First-principles data

Crystal; Space group; Case; Method; Result
ordered NaSn0.5Ge0.5I1.5Br1.5; P2_1/m; (203)-oriented surface; r2SCAN+rVV10; surface energy 0.16 J/m^2
N2 Sn1 Th2; I4/mmm; -; r2SCAN+rVV10; magnetization M 0.04 μB/atom
Bi1 Ga1 Sn2; I-42d; -; derived from Boltzmann transport at a constant relaxation time (r2SCAN's bands fitted to HSE06's, with spin-orbit coupling), and from Boltzmann transport with scattering in proportion to the density of states (r2SCAN's bands fitted to HSE06's, with spin-orbit coupling); thermopower of the undoped material at room temperature on which the two transport models agree -19 uV/K
PbGeTe2; R3m; -; r2SCAN+rVV10; "rigidity modulus 21 GPa; Young's modulus E 52 GPa"
CuMgVO4(OH); P212121; element: Mg; harmonic phonons (r2SCAN, with PBEsol+U's Born charges); "r2SCAN rms vibrational amplitude of Mg per Cartesian direction at 0 K 0.0584 Å; r2SCAN rms vibrational amplitude of Mg per Cartesian direction at 298 K 0.100 Å"
Al2 Co4 Mn1 Sc1; I4_1/amd; -; r2SCAN+DMFT at 600 K with a fixed double counting, paramagnetic, with an assumed rate for phonons; dc resistivity ρ at T = 600 K (DMFT) 247 micro-ohm cm
Ga6 S4 Se4 Te1; Pmmn; -; HSE06+D3; theoretical band gap Eg 1.41 eV
F2 H5 Mg4 N1 O8; P1; -; HSE06; theoretical band gap Eg 5.20 eV